Simulation summary

According to r2SCAN, Pb_Ga in GaInLi₂Se₄ (space group I-4) (1 out of 5) has a substitution energy E_sub of 1.60 eV.
At the WC level, Fᵢ (q = 0) in ordered Sn₀.₃₇₅Si₀.₆₂₅ (space group Pmm2) (32-atom supercell, Si-rich conditions) (remark: doubtful: it includes the strain energy of another functional's geometry) shows a formation energy E_f of -2.37 eV.